With DFT-r2SCAN, we obtain for TaRhP (210) (Pnma, #62) a surface energy per unit area of 1.59 J/m².

Calculations on the (011) surface of Hf7SiO16 (P1) with DFT-r2SCAN yield a surface energy per unit area of 1.29 J/m².

Calculations on the (011̄1) surface plane of Dy₂O₂(CN₂) (P3̄m1, #164) with DFT-r2SCAN yield a surface energy per unit area of 0.78 J/m².

With DFT-r2SCAN, we obtain for Ca₉Ge₃O₂ (101̄0) (P3̄m1, #164) a surface energy per unit area of 0.85 J/m².